First-principles data

We ran r2SCAN+rVV10 on arsenic telluride (100) with a hexagonal gallium nitride (10-10) overlayer and found that its interface separation energy is 0.385 J/m^2, its shortest nearest-neighbor distance across the interface is 2.36 Å and its interface dipole potential is 0.803 eV.
We ran r2SCAN+rVV10 on yttrium scandate (100) with a BaSiN2 (010) overlayer and found that its interface separation energy is 0.697 J/m^2, its shortest nearest-neighbor distance across the interface is 2.62 Å and its interface dipole potential is -1.68 eV.
We ran HSE06+SOC on Zn0.3125Cd0.6875Se/Cd0.75Mg0.25S0.6875Se0.125Te0.1875 on InP(001) and found that its conduction band step from the first layer to the second layer is 0.217 eV, its valence band step from the second layer to the first layer is -0.0101 eV, its calculated bandgap of the first layer is 1.56 eV and its calculated bandgap of the second layer is 1.76 eV.
When copper gallium diselenide (110) with a gallium(III) selenide (010) overlayer is calculated with r2SCAN+rVV10, the interface separation energy is 1.08 J/m^2, the shortest nearest-neighbor distance across the interface is 2.41 Å and the interface dipole potential is -0.439 eV.
When the Si1−xGex (x = 0.875)/In0.375Al0.5Ga0.125As0.25P0.75 heterojunction, strained to Ge (110) is calculated with HSE06+SOC (remark: this method failed a lab check: barrier for electrons), the conduction band step from the first layer to the second layer is 0.207 eV.
We ran r2SCAN+rVV10 with HSE06 band edges on the SrPd5 (0001)/SrIn2P2 (0001) interface (remark: this method failed a lab check: a barrier's change between two metals on one substrate) and found that its barrier height Φ_Bn is 0.855 eV and its barrier height Φ_Bp is 0.147 eV.
We ran r2SCAN+rVV10 with HSE06 band edges on the iridium oxide (100)/strontium titanate (110) interface (remark: this method failed a lab check: a barrier's change between two metals on one substrate) and found that its barrier height Φ_Bn is 1.01 eV and its barrier height Φ_Bp is 2.33 eV.
When the gallium (010)/yttrium oxide (110) interface is calculated with r2SCAN+rVV10 (remark: this method failed a lab check: a work of adhesion's change between two substrates), the work of interfacial separation per unit area is 1.00 J/m^2, the work of adhesion W_ad (at most 2γ_metal) is 0.999 J/m^2 and the wetting angle θ is 104 degrees.